Simulation summary

decomposition Al(CH3)2Cl* → Al(CH3)Cl* + CH3* at 1.2 iPr-dad nm⁻² precoverage on Al/Ni-terminated NiAl(110), 1.64 nm² cell, iPr-dad: 1,4-diisopropyl-1,4-diazabutadiene
functional: harmonic transition-state theory on optB88-vdW//rev-vdW-DF2
remark: the same calculation in rev-vdW-DF2 missed its lab check on clean surfaces' barriers; may be too fast, as any rise to the separated fragments isn't counted
log10 of the forward rate constant in s⁻¹ at 200 °C: 6.8
log10 of the forward rate constant in s⁻¹ at 300 °C: 7.8
log10 of the forward rate constant in s⁻¹ at 400 °C: 8.5
log10(reaction probability per collision from the gas) at 300 °C, site blocking by the layer ignored: 0.0

α-PdCl2(110) surface, reaction Pd(NMe2)* + Cl* + HNMe2(g) → Pd(NMe2)2* + HCl(g) at a top Pd atom (originally bonded to 4 Cl), surface area of 1.55 nm² per cell
functional: RPBE//r²SCAN+rVV10
remark: not checked against measurements
reaction energy of ligand uptake: 0.12 eV

amorphous indium zinc oxide with an atomic In:Zn ratio of 1:3, O atom (bonded to 1 In and 3 Zn; 3.54 Å from the defect) at an O vacancy with one H 2.1 Å away (charge -1; as H on metal; the missing O was bonded to 2 In and 2 Zn; the metals nearest to the vacant site are Zn at 1.7 Å, In at 2.0 Å, Zn at 2.3 Å, In at 2.6 Å and Zn at 2.6 Å)
functional: LAK on r²SCAN geometries
remark: such values missed their lab check; a learned potential made the glass; it may ionize in a larger cell; metals trap two of the electrons, and in HSE06 such forms are almost never as stable as charge +1
¹⁷O NMR quadrupolar coupling parameter C_Q: -1.63 MHz

molybdenum phosphide (space group P-6m2), Be diffusion by exchange with a vacancy, Mo-substitutional, in a pair with V_Mo, rich limits at Δμi = 0 or zero vacancy formation energy, whichever is reached first, without other compounds
functional: RPBE on r²SCAN geometries
remark: the same calculation in r2SCAN missed its lab check; a structure wasn't relaxed in its final electronic state; an upper bound; diffusion in real samples may be far faster
activation energy for diffusion including vacancy formation in the molybdenum-rich limit: 5.52 eV
activation energy for diffusion including vacancy formation in the phosphorus-rich limit: 4.26 eV

bare (0001)-oriented cobalt surface, ordered monolayer of the carboxylic acid C13H10O2 (R-COOH → RCOO* + ½ H2, R = biphenyl-4-yl), 3.81 × 10¹⁴ molecules/cm², 2 per cell
functional: rev-vdW-DF2
remark: this kind of calculation missed its lab check; such tilts were far too large
average chain tilt angle with respect to the surface normal: 26.5 degrees

a-HfO2 functionalized with OH at 6.7 groups/nm², W atom (in Cl5W; bonded to 5 Cl, and to O of the surface) of reacted WCl6 (split into Cl5W (on Hf and O) and Cl (on Hf)), θ = 0.84 nm⁻²
functional: r²SCAN ΔSCF on r²SCAN+rVV10 geometries
remark: not checked against measurements; one small patch, and a learned potential made the glass; other products may be lower; less sure, as electrons probably drifted into a level that the hole pulls down; less sure for a transition metal in a compound
EB(W 4f7/2) − EB(W 4f7/2 of W bonded to 6 Cl in gas-phase WCl6): -2.38 eV
final-state component ΔE_final of the W 4f7/2 shift from W bonded to 6 Cl in WCl6 gas: -1.10 eV

Pb-doped InGaZnO4 (R3m, 11.1% of In sites substituted, 1.4×10²¹ cm⁻³), Ga and Zn on separate crystal planes, periodically arranged neutral dopants, cell fixed to the undoped r2SCAN one, spin-orbit interaction omitted
functional: DFT (r2SCAN)
remark: not checked against measurements; its carriers are neither clearly free nor bound
calculated mean height above the valence band edge of the majority-spin impurity band in the forbidden gap: 1.44 eV
calculated energy of the in-gap impurity band bottom in the majority-spin channel with respect to the valence band edge: 0.99 eV
calculated energy above Ev of the top of the majority-spin impurity band in the band gap: 1.53 eV
fractional occupation of the majority-spin impurity band in the band gap: 96 %
proportion of the impurity-induced majority-spin gap states residing on lead: 33 %
projection of the spin-up (majority) in-gap impurity band onto the atoms adjacent to Pb: 50 %

amorphous indium zinc oxide with an atomic In:Zn ratio of 5:1, O atom (bonded to 3 In at 2.04 to 2.20 Å), non-defective cell, melt-quench realization 5
functional: DFT (r2SCAN)
remark: such values missed their lab check; a learned potential made the glass
¹⁷O NMR quadrupolar coupling parameter C_Q: 2.93 MHz
ηQ: 0.81

polar Pca2₁ Hf0.5Zr0.5O2 with cation-site fractions of 3.12% Al and 3.12% P, stress-free, single Hf15Zr15AlPO64 special quasirandom structure, collective polarization reversal through the Pbcm intermediate with oxygen crossing the cation planes
functional: DFT-PBEsol
remark: not checked against measurements
energy barrier to polarisation reversal, ΔEb: 156.8 meV per formula unit
relative energy of the reversed state (initial state = 0, dopants not redistributed): -11.6 meV per formula unit
Ps along c (ΔP/2): 75.7 μC/cm2

reaction 3 WOF4(g) + 3/4 (CH3)3CNH2(g) → W(s) + 2 WF6(g) + 3 CO(g) + 33/8 H2(g) + 3/8 N2(g)
functional: ωB97M(2) with measured sublimation enthalpies
remark: the same calculation in ωB97M-V missed its lab check
enthalpy of reaction at 298 K: 6.33 eV

beta-Si3N4 (space group P63/m), Bi on Si's site, charge -1, Bi relaxed off the site, like an interstitial beside a vacancy, no free-carrier scattering, 1e20 defects/cm³, averaged over directions
functional: r²SCAN + T-matrix and Boltzmann transport
remark: this method missed its lab check on dopants that give free carriers; this method makes the pure crystal's conductivity far too high
lattice thermal conductivity at 300 K with defect scattering from the mass difference only: 64.8 W/m·K

amorphous Ga-Zn oxide (Ga:Zn = 1:2), O atom (bonded to 1 Ga and 3 Zn; 3.25 Å from the defect) at interstitial H (charge +1; as a hydroxyl; nearest metals Zn at 2.2 Å, Ga at 2.5 Å, Zn at 2.5 Å, Zn at 2.9 Å and Ga at 3.0 Å)
functional: DFT (r2SCAN)
remark: such values missed their lab check; a learned potential made the glass
¹⁷O NMR quadrupolar coupling parameter C_Q: -1.90 MHz
ηQ: 0.89

amorphous In-Ga-Zn oxide (In:Ga:Zn = 1:3:2), O atom (bonded to 1 In, 1 Ga and 2 Zn; 3.01 Å from the defect) at an O vacancy (charge 0; the missing O was bonded to 2 In and 1 Ga; nearest metals In at 1.3 Å, In at 1.8 Å, Ga at 2.9 Å, Zn at 3.3 Å and Zn at 3.5 Å)
functional: DFT (r2SCAN)
remark: such values missed their lab check; a learned potential made the glass
¹⁷O NMR quadrupolar coupling parameter C_Q: -3.65 MHz
ηQ: 0.65

SiCl3CH3/NiSi(010) (Ni/Si-terminated, axis convention b < a < c)
functional: rev-vdW-DF2
ΔZPE of adsorption: 0.01 eV
Bader charge on the adsorbate (net): -0.04 e
work function shift on adsorption at 1 adsorbate per 1.16 nm²: -0.26 eV
highest adsorbate normal-mode frequency (harmonic approximation): 3037 cm-1

the first intermediate in the aqueous cleavage of the Si-N bond of SiF3-NHSi(CH3)3 (a cluster model of SiCN) by F⁻, 3 further explicit waters, etchant at 1 mol/L, associative path; at this point: adduct
functional: ωB97M-V/SMD//B3LYP-D4
Si-N WBO (bond to leaving group): 0.76
partial charge on the central Si from IAO population analysis: 1.99 e
leaving-nitrogen IAO charge: -1.17 e

adsorbed SiHI2 on the Si-terminated tetragonal-phase MoSi2(112) slab with a preadsorbed N(CH3)2 coverage of 4.0 nm⁻², in-plane cell area 1.24 nm²
functional: r²SCAN+rVV10//rev-vdW-DF2
remark: the same calculation in rev-vdW-DF2 missed its lab check on clean surfaces; the surface itself rearranges; an adsorbed state may be short-lived
E_ads − E_ads(clean surface), positive if weaker: 1.18 eV